Computed values

At the r2SCAN on HSE06 geometries level, the zirconium–boron complex (Zr_Al–B_Al) in AlN (charge 0, spin 1/2, about C1 symmetry, nucleus: N with 4 Al at 1.90 to 1.92 Å, 3.5 Å from the atom with the most spin) shows a C_Q(¹⁴N) of 0.41 MHz and a spin-up minus spin-down electron count in the atom's Voronoi cell of 0.026 electrons.

At the r2SCAN on HSE06 geometries level, a silver dopant on a silicon site (Ag_Si) in 4H-SiC (P6₃mc) (4H polytype, charge -2, spin 1/2, on the hexagonal site of Si, about C1 symmetry, nucleus: C with 4 Si at 1.87 to 1.90 Å, 2.91 Å from the atom with the most spin) (remark: in a test radical the isotropic part was over 25% off the all-electron value) shows an isotropic HFCC for ¹³C of 17.1 MHz and a dipolar ¹³C hyperfine coupling constant T (A∥ = a_iso + 2T) of 5.91 MHz.